* otherwise H-terminated Si(001)-(2×1) with rebonded SB steps, reaction GeH4(g) → GeH3* + H* (dissociative adsorption) at two neighbouring rebonded atoms at a step's foot (bare Si and bare Si), lateral cell area of 4.73 nm²: transition-state theory on RPBE//r2SCAN+rVV10 (remark: r2SCAN+rVV10 missed its lab check on barriers) log10 of the rate of crossing the barrier in s⁻¹ (from the gas at 1 Torr, per free site, 400 °C) 1.2, log10 of the rate of crossing the barrier in s⁻¹ (from the gas at 1 Torr, per free site, 600 °C) 1.6, log10 of the rate of crossing the barrier in s⁻¹ (from the gas at 1 Torr, per free site, 800 °C) 1.9, log10 of the rate of crossing the barrier in s⁻¹ (from the gas at 1 Torr, per free site, 1000 °C) 2.2
* ZrO2 with the monoclinic P21/c structure, Y acceptors on 18.8% of the cation sublattice, O-site vacancies (4.69%) providing charge compensation, zero pressure, one Zr26Y6O61 SQS: r2SCAN+rVV10 (remark: not checked against measurements; the polar phase is strongly distorted; a more distorted form of the stress-free polar phase is lower) energy relative to the polar Pca21 phase -7.1 meV per formula unit
* gaseous IrCp(chd), chd: 1,3-cyclohexadiene: PBE0-D3(BJ) shortest Ir-C distance (centre to ligand) 2.103 Å, longest Ir-C distance (centre to ligand) 2.257 Å, intrinsic atomic orbital charge on the central Ir 0.76 e, Bader charge on the central Ir 0.54 e
* amorphous 10:1:1 indium-gallium-zinc oxide, In atom (with a share of the trapped electrons; neighbours O at 2.12, 2.18, 2.31 and 2.33 Å; nearest metal In at 3.03 Å; 3.92 Å from the defect) at interstitial H (charge -1; as a hydroxyl; nearest metals In at 2.6 Å, In at 2.6 Å, In at 2.8 Å, In at 2.9 Å and In at 3.0 Å): LAK ΔSCF on r2SCAN geometries (remark: not checked against measurements; a learned potential made the glass; it may ionize in a larger cell; metals trap two of the electrons, and in HSE06 such forms are almost never as stable as charge +1; includes a lasting rearrangement of the glass; without the cell's charged background, about 0.2 eV higher per unit of positive charge) core-level In 3d binding-energy shift (relative to its element's mean in the defect-free film) -0.29 eV
* monoclinic ZrO2 (P21/c), substitutional N on the O site (N_O), charge 0, spin 1/2, on the O site with 3 Zr at a mean 2.09 Å, about C1 symmetry, nucleus: Zr with 6 O at 2.07 to 2.28 Å and 1 N at 2.12 Å, 2.12 Å from the atom with the most spin: r2SCAN on HSE06 geometries (remark: this charge is never the stable one; the isotropic part lacks core polarization; in a test radical the isotropic part was over 25% off the all-electron value) axial ⁹¹Zr hyperfine coupling b (A∥ = a + 2b) -1.70 MHz
* a-InGaZnO4 (low density, 4.75 g/cc), O atom (bonded to 2 In, 1 Ga and 1 Zn; 2.44 Å from the defect) at an O vacancy (charge 0; the missing O was bonded to 3 In; nearest metals In at 1.9 Å, In at 2.1 Å, In at 2.4 Å, Ga at 3.3 Å and Ga at 3.6 Å): r²SCAN (remark: such values missed their lab check; a learned potential made the glass) quadrupole coupling C_Q of ¹⁷O 2.19 MHz, field-gradient asymmetry η 0.38
* alpha-quartz SiO2 (P3221), Al on Si's site next to interstitial H, charge 0, atom: O with 1 H at 0.98 Å, 1 Si at 1.69 Å and 1 Al at 1.89 Å, 1.0 Å from the defect: r2SCAN ΔSCF (remark: such values missed their lab check) core-level O 1s binding-energy shift (relative to the perfect crystal) 2.04 eV, initial-state part of the O 1s shift (relative to the perfect crystal) 1.79 eV, final-state (screening) part of the O 1s shift (relative to the perfect crystal) 0.25 eV
* C2H2 adsorbed on the Mo (110) facet: optB88-vdW//rev-vdW-DF2 (remark: the same calculation in rev-vdW-DF2 missed its lab check on binding energies) harmonic free energy of adsorption at 10 Pa (200 °C) -2.73 eV, harmonic free energy of adsorption at 10 Pa (300 °C) -2.47 eV, harmonic free energy of adsorption at 10 Pa (400 °C) -2.21 eV
* pristine (100) surface of TiN, benzotriazole adsorbed, 1.16 nm² supercell, gas pressure 10 Pa: transition-state theory on optB88-vdW//r2SCAN+rVV10 (remark: not checked against measurements) log10 of the equilibrium fractional coverage by the intact molecule, ignoring reactions (250 °C) -0.2
* aqueous cleavage of the Hf-O bond of Hf(OH)3-OZr(OH)3 (a cluster model of doped or mixed HfO2) by F⁻, 3 additional explicit water molecules, 1 M etchant, pathway in which the metal first binds the incoming group: ωB97M-V/C-PCM//B3LYP-D4 (remark: this method missed its lab check; includes the metal's uptake of water; the metal may hold too few waters; forms with a further bridge, which can be much lower, were left out) Gibbs energy of the reactant complex relative to the separated reactants (25 °C) -61.5 kJ/mol, Gibbs energy of the first transition state relative to the separated reactants (Hf-F forms, 25 °C) -53.3 kJ/mol, Gibbs energy of the first intermediate relative to the separated reactants (with the bond whole and a new group other than water on the metal, 25 °C) -144.0 kJ/mol, Gibbs energy of the second transition state relative to the separated reactants (2 H transfers, 25 °C) -106.3 kJ/mol, Gibbs energy of the second intermediate relative to the separated reactants (with the bond whole and a new group other than water on the metal, 25 °C) -145.6 kJ/mol, Gibbs energy of the third transition state relative to the separated reactants (Hf-O breaks, 25 °C) -73.3 kJ/mol
* amorphous oxide of In and Zn in the atomic ratio 1:5, O atom (bonded to 2 In and 2 Zn; 3.42 Å from the defect) at an O vacancy holding one H (charge -1; as H on metal; the missing O was bonded to 4 Zn; nearest metals Zn at 1.8 Å, Zn at 1.9 Å, Zn at 2.1 Å, Zn at 2.7 Å and Zn at 3.1 Å): LAK on r2SCAN geometries (remark: such values missed their lab check; a learned potential made the glass; it may ionize in a larger cell; metals trap two of the electrons, and in HSE06 such forms are almost never as stable as charge +1) quadrupole coupling C_Q of ¹⁷O -2.26 MHz
* the reaction Al(CH3CH(CH2)CH3)(CH2CHCH2)* → Al(CH2CHCH2)* + CH3CH(CH2)CH3* on Al/Ni-terminated NiAl(110): RPBE//rev-vdW-DF2 activation barrier from the adsorbed reactant 0.83 eV
* amorphous oxide of In and Zn in the atomic ratio 1:3, O atom (bonded to 4 Zn; 3.67 Å from the defect) at interstitial H (charge -1; as a hydroxyl; nearest metals In at 2.4 Å, Zn at 2.5 Å, Zn at 2.6 Å, Zn at 2.8 Å and Zn at 2.9 Å): r²SCAN (remark: not checked against measurements; a learned potential made the glass; it may ionize in a larger cell; metals trap two of the electrons, and in HSE06 such forms are almost never as stable as charge +1; includes a lasting rearrangement of the glass; without the cell's charged background, about 0.2 eV higher per unit of positive charge; with the core hole its sign may differ) initial-state O 1s binding-energy shift (relative to its element's mean in the defect-free film) 0.51 eV, initial-state O 1s binding-energy shift (relative to the same atom without the defect) 0.11 eV
* amorphous HfO2 surface bearing 6.7 OH groups per nm², H2O adsorbed on a full inhibitor layer of acetylacetone (enol) (bound by Hacac + OH* → C5H7O2* + H2O; 3.3 per nm²), 1.19 nm² supercell, gas pressure 10 Pa: transition-state theory on optB88-vdW//r2SCAN+rVV10 (remark: r2SCAN+rVV10 missed its lab check on layers' densities and losses; one patch of a glass that a learned potential made) log10 of the equilibrium fractional coverage by the intact molecule, ignoring reactions (250 °C) -3.8
* Bi2Ni3S2 (C2/m), r²SCAN geometry, cell setting with c < b < a: r²SCAN mean Fermi velocity 6.20 ×10⁵ m/s
* amorphous Al2O3 surface bearing 7.2 OH groups per nm², Mo(CO)6 adsorbed on a full inhibitor layer of benzotriazole (bound by benzotriazole + OH* → C6H4N3* + H2O; 3.6 per nm²), less one molecule per cell,, slab cell with a surface area of 1.11 nm²: transition-state theory on HSE06-D3(BJ)//r2SCAN+rVV10 (remark: not checked against measurements; one patch of a glass that a learned potential made; the slab has a lower form; with estimated vibrations) Arrhenius activation energy of molecular desorption (250 °C) 0.61 eV, log10 of the rate constant of molecular desorption in s⁻¹ (150 °C) 9.1, log10 of the rate constant of molecular desorption in s⁻¹ (250 °C) 10.5, log10 of the rate constant of molecular desorption in s⁻¹ (350 °C) 11.5
* Mo2C (Pbcn), W migration by the interstitial mechanism, axes a < c < b: r²SCAN (remark: not checked against measurements; a lower path may be missing) migration barrier (within the (001) plane) 1.00 eV, migration barrier (in all three dimensions) 1.13 eV, solution energy at the highest saddle (against bulk W) 7.04 eV, migration barrier as a true interstitial, never resting on a host atom's site 0.83 eV
* tin substituting for indium together with added hydrogen near the amorphous Al2O3/amorphous In3GaZn2O8 interface, depth in a-In3GaZn2O8 = 6.6 Å, relative to interface 1: HSE06 (remark: one site in one model; not checked against measurements) passivation reaction energy (negative if exothermic) exchanging atoms with H2 molecules (Fermi level at mid-gap of amorphous In3GaZn2O8) -1.76 eV
* asymmetric 73° grain boundary (1 0 -1)/(2 -1 -9) in D023 Al3Zr: PBEsol (remark: not checked against measurements) grain boundary energy 1.19 J/m²
* aqueous cleavage of the Sn-O bond of Sn(OH)3-OGa(OH)2(H2O) (a cluster model of an oxide of In, Ga, Zn or Sn, such as IGZO or ITO) by F⁻, 3 additional explicit water molecules, 1 M etchant, pathway in which the metal first binds the incoming group: PBE0-D3(BJ)/SMD//B3LYP-D4 (remark: this method missed its lab check; includes the metal's uptake of water; the metal may hold too few waters; forms with a further bridge, which can be much lower, were left out) Gibbs energy of the reactant complex relative to the separated reactants (25 °C) -56.2 kJ/mol, Gibbs energy of the first transition state relative to the separated reactants (Sn-F forms and H transfer, 25 °C) -23.5 kJ/mol, Gibbs energy of the intermediate relative to the separated reactants (with the bond whole and a new group other than water on the metal, 25 °C) -73.8 kJ/mol, Gibbs energy of the second transition state relative to the separated reactants (Sn-O breaks, 25 °C) -30.6 kJ/mol, Gibbs energy of the product complex relative to the separated reactants (25 °C) -59.6 kJ/mol
* diamond-structure Si (Fd-3m) in which Bi replaces 0.781% of the atoms (N_Bi = 3.9×10²⁰ cm⁻³), non-SOC calculation, ordered array of neutral impurities, host at its undoped r2SCAN lattice constants: LAK on r2SCAN geometries (remark: not checked against measurements) Fermi level above the conduction band edge 0.148 eV
* a C dangling bond (backed by three Si) with added H near the interface of SiO2 on the polar faces of 4H-SiC, 1.0 Å into the 4H-SiC from interface 2, the C face, (000-1), of 4H-SiC against SiO2: r²SCAN (remark: one site in one model; shallow levels aren't counted; a lower structure may be missing) stable charge across the gap of 4H-SiC 0.00 e
* gas-phase dissociative ionization e⁻ + Ni(MeCp)(OH) → Ni(OH)⁺ + MeCp + 2 e⁻: B2GP-PLYP-D3(BJ)//ωB97X-D3(BJ) (remark: not checked against measurements) thermochemical threshold energy at 0 K 11.85 eV
* MgO (Fm-3m), substitutional C on the Mg site (C_Mg), defect charge -2, 2S = 2, off-center C (vacancy-interstitial-like geometry), n_def = 1×10²⁰ cm⁻³, phonon-carrier scattering not included: HSE06 (partly with r2SCAN force constants) + T-matrix and Boltzmann transport (remark: the same calculation in r2SCAN missed its lab check on dopants that give free carriers; leaves out scattering by the defect's spin or reorientation) lattice thermal conductivity at 300 K (with only the defect's mass change) 52.6 W/(m K)
* CuAu-ordered AlGaAs2, substitutional Co on the Al site (Co_Al), ordered alloy: r2SCAN with HSE06 band edges (remark: less sure for a partly filled d or f shell; a charge may not be stable; this method missed its lab check) transition level above valence band (+2/0) 0.00 eV, transition level below conduction band (+2/0) 1.85 eV
* isolated neutral Sr–I atom pair, lowest-energy spin-unrestricted solution found: scalar-relativistic r2SCAN net number of unpaired spins (0.8 Å apart) 1, net number of unpaired spins (0.9 Å apart) 1, net number of unpaired spins (1 Å apart) 1, net number of unpaired spins (1.1 Å apart) 3, net number of unpaired spins (1.2 Å apart) 3, net number of unpaired spins (1.3 Å apart) 3
* Ru (P63/mmc), freestanding [10-10]-oriented nanowire, 1.15 nm in diameter,, 36-atom repeat unit: RPBE on rescaled r2SCAN geometries (remark: not checked against measurements) excess energy over the bulk crystal (0 K) 0.880 eV/atom, excess energy per nominal surface area (0 K) 2.93 J/m²
* beta-Si3N4, defect pair of substitutional Ti on the Si site and a missing N atom (Ti_Si–V_N), charge -3, spin 1, on the N site with 3 Si at a mean 1.74 Å, about Cs symmetry, nucleus: Si with 4 N at 1.65 to 1.76 Å, 3.31 Å from the atom with the most spin, mean of 2 alike: HSE06 (remark: the ground state is unsure; the isotropic part lacks core polarization) principal ²⁹Si hyperfine value (smallest in size) -21.6 MHz, principal ²⁹Si hyperfine value (middle in size) -22.1 MHz, principal ²⁹Si hyperfine value (largest in size) -24.9 MHz
* the gas-phase dissociative electron attachment e⁻ + WOCl4(NCMe) → WCl4(NCMe) + O⁻, NCMe: acetonitrile: ωB97M-V//ωB97X-D3(BJ) (remark: not checked against measurements) thermochemical threshold energy at 0 K 4.04 eV
* the aqueous equilibrium [Co(C2H3N3)(H2O)5]²⁺ + C2H3N3 ⇌ [Co(C2H3N3)2(H2O)4]²⁺ + H2O, ligand, in any protonation state: 1,2,4-triazole: PBE0-D3(BJ)/SMD//B3LYP-D4 with 12 explicit outer waters (remark: the same calculation in ωB97M-V/SMD missed its lab check; the method's mean absolute error on like measurements is 2.2 log units) log10 of the binding constant at 25 °C 3.7
* Ti(CH3)Cl2–TiSi2(131) adsorption system (Strukturbericht C54 substrate, Si/Ti termination, Miller indices in the a < b < c setting): RPBE//rev-vdW-DF2 (remark: the same calculation in rev-vdW-DF2 missed its lab check) formation energy (against Ti(s), CH4(g), HCl(g) and H2(g)) -3.83 eV
* polar orthorhombic (Pca21) HfO2 with Sc on 6.25% of the cation sites and compensating vacancies on 1.56% of the O sites, (111) film at -2% biaxial strain, one quasi-random Hf30Sc2O63 cell, single domain, axis 1 the long one and 3 along the polarization as counted from fluorite: r²SCAN (remark: not checked against measurements) piezoelectric constant d33,f of a clamped film (along its normal) -2.42 pm/V